| Compound | Case | Functional | Remark | Q_Bader of Hf (ground state) [e] | net Bader charge of the core-ionized hafnium atom, core-hole charge included [e] |
|---|---|---|---|---|---|
| a-HfO2 functionalized with OH at 6.7 groups/nm² | surface Hf atom (bonded to 6 O, and to Cl of the adsorbate; 3.3 Å below the adsorbate-free surface's top heavy atom) beside intact adsorbed BCl3, adsorption density 0.84 nm⁻² | r2SCAN on r2SCAN+rVV10 geometries | one small patch, and a learned potential made the glass; a bond of the surface opens | 2.61 | 2.74 |